DFT results

* H₃O⁺-promoted acid hydrolysis of the Si-F bond of the halogen-etched Si model cluster Si(SiH₃)₃-F in water, 1 further explicit water, etchant at 1 mol/L, direct path with no adduct: ωB97M-V/SMD//B3LYP-D4 (remark: this method missed its lab check; with so few waters the separated reactants lie too high, so the etchant seems too reactive) ΔE_el(separated reactants → reactant complex) -18.4 kJ/mol, electronic energy of the post-reaction complex with respect to the separated reactants 23.4 kJ/mol
* the reaction Al(CH3)3Cl* → Al(CH3)2Cl* + CH3* on Al/Rh-terminated RhAl(110): r²SCAN+rVV10//rev-vdW-DF2 (remark: this method puts whole depositions too far uphill; a pose with a barely broken bond is lower) reaction energy E_rxn, non-interacting separate adsorbates -0.78 eV
* aluminium nitride (AlN), N-site C (C_N), charge -1, no free-carrier scattering, 1e20 defects/cm³, averaged over directions: r²SCAN + T-matrix and Boltzmann transport (remark: this method missed its lab check on dopants that give free carriers; the change in the bonds probably reaches beyond the atoms calculated) lattice thermal conductivity at 300 K with defect scattering from the mass difference only 343 W/m·K
* single adatom of Ru on Co(0001) with one quarter of its top-layer sites taken by Cu: RPBE (remark: not checked against measurements; the added element's arrangement is assumed) activation energy for adatom hopping along the easiest direction 0.607 eV
* an isolated pair of neutral Li and W atoms, lowest electronic state found, spin-unrestricted: scalar-relativistic r²SCAN N_α − N_β at R = 1.5 Å 1, N_α − N_β at R = 1.6 Å 5, N_α − N_β at R = 1.8 Å 5, N_α − N_β at R = 2 Å 5, N_α − N_β at R = 2.2 Å 5
* Mg-Si co-doped wurtzite AlN with 8.33% Mg and 8.33% Si on the cation sites, (0001) film at -3% biaxial strain, one quasi-random Al40Mg4Si4N48 cell: GGA-PBEsol (remark: not checked against measurements) low-frequency dielectric constant for E ⊥ c, clamped cell 8.04, static relative permittivity ε_r along c at constant strain 9.45
* gas-phase reaction [ZnMeF]2 → 2 ZnMeF: a collision-limit estimate on r²SCAN-D4//PBE0-D3(BJ) (remark: not checked against measurements) upper bound on log10(k∞/s⁻¹) at 200 °C 3.5, upper bound on log10(k∞/s⁻¹) at 300 °C 5.7, upper bound on log10(k∞/s⁻¹) at 400 °C 7.3
* copper adatom on iridium (110): transition-state theory on RPBE with PBEsol's prefactor (remark: the same calculation in r2SCAN+rVV10 missed its lab check on barriers; the prefactor is assumed, and may be tenfold off) rate per path of the adatom exchange mechanism with a surface-layer atom at 25 °C 4.8e-09 s⁻¹, rate per path of the adatom exchange mechanism with a surface-layer atom at 100 °C 7.1e-05 s⁻¹, rate per path of the adatom exchange mechanism with a surface-layer atom at 250 °C 4.1 s⁻¹, rate per path of the adatom exchange mechanism with a surface-layer atom at 400 °C 1800 s⁻¹